Simulation summary

| crystal | space group | functional | result |
|---|---|---|---|
| Zn2Fe3Ho | P6/mmm, #191 | LDA (VWN) | N(E) within ~0.2 eV of EF 3.044 states/eV per atom; spin polarization around the Fermi energy -80.80 %; maximum spin magnetic moment on a single atom 3.519 Bohr magnetons |
| Nb2Hf2B3 | C2/m, #12 | r²SCAN | N(E) within ~0.2 eV of EF 0.410 states/eV per atom |